Task: estimate the r2SCAN meta-GGA result for Ca2AuAl [Amm2].
Answer: unscreened Drude plasma energy 4.78 eV, lowest of the three principal unscreened plasma energies 3.27 eV, position of the lowest plasmon resonance 10.10 eV, plasmonic figure of merit −ε′/ε″ at 633 nm 0.79, solar absorptance of an opaque sample 32 % and visible light transmission (VLT) through a 10 nm film 47 %

Task: estimate the r2SCAN meta-GGA result for orthorhombic MnPd$_{5}$Au$_{6}$ [No. 71].
Answer: DOS at E$_{F}$ with SOC 0.34 per eV per atom